Simulation summary

With r2SCAN, we obtain for MgTi₄O₃ (space group #166) a bulk modulus B0 of 190 GPa. With r2SCAN+rVV10, we obtain for LaO(O₃) (space group #31) a bulk modulus B0 of 95 GPa.